Simulation summary

1. tetragonal Ga2OY4 (I4/mmm), (100) surface, 9.0 Å thick film: r²SCAN (remark: doubtful: the cells may differ in a second way, such as a distortion that only some of them made, so their differences needn't come from the stated change) workfunction 2.76 eV
2. rhombohedral Br6LiNaSn2 (R3), neutral Br vacancy (site 2 of 2), supercell of 30 atoms: GW (G₀W₀@r²SCAN) (remark: doubtful) computed max. energy gap near EF 1.512 eV
3. In4AlPSb4 (Cm), neutral Cu interstitial, 30-atom cell, from the pure elements: vdW-DF3-opt2 (remark: doubtful: it includes the strain energy of another functional's geometry) formation energy 1.42 eV
4. tetragonal Cu2NiZn3 (P4/mmm), (101) surface, 10.4 Å thick film: vdW-DF3-opt1 workfunction 4.56 eV
5. trigonal As2CaCu2 (P-3m1): PBEsol lowest ω_opt(Γ) (< 0 if imaginary) 58.03 cm-1
6. TaNb2VN4 (P3m1), (11-20) surface, 5.8 Å film: optPBE-vdW net spin moment 0.10 μB per atom
7. tetragonal AlHfNbO6 (P4_2nm), neutral Nb on the Hf site, supercell of 36 atoms: BLYP computed max. energy gap near EF 1.843 eV, computed E_LUMO − E_HOMO 0.297 eV
8. cubic FeIn7Pt4 (Fd-3m), dopants on mutually distant sites: PBEsol (remark: doubtful) spin polarization near EF -33.02 %, defect–defect interaction energy (negative if attractive) -0.125 eV
9. rhombohedral SbSe2 (R-3m): rVV10 volume per atom 27.4 Å³/atom
10. Mg4Au2Sn (R-3m): PBEsol ΔEf -0.39 eV per atom
11. cubic Cl6Cs2FeLi (Fm-3m): PET-OMat-S (machine-learned potential) (remark: not the ground state) bulk elastic modulus 22 GPa
12. tetragonal ordered Nb3Mo0.25W0.75 (I4/mmm): SOGGA volume per atom 16.8 Å³/atom
13. hexagonal CGa2Mo2 (P6_3/mmc), Ga-site Ni, sublattice concentration 1/16: r²SCAN cell length a 3.038 Å, c-axis lattice parameter 17.97 Å, doped-site bond distance d_avg, averaged over the 10 nearest neighbours 2.862 Å, per-atom volume change ΔV/V0 -0.406 %
14. monoclinic Cd2SnTe5Zn2 (Cm), neutral Zn on the Cd site, supercell size: 30 atoms, reference: pure elements: r²SCAN+D3(BJ) formation energy 0.04 eV
15. W3VS4Te4 (P3m1): MGGAC (remark: doubtful) D(E) averaged from about 0.4 eV below to about 0.4 eV above EF 0.151 states/eV per atom
16. tetragonal Co2PdSc3 (P4/mmm), (110) surface, 4.4 Å thick film: r²SCAN+rVV10 E_surf 1.85 J/m2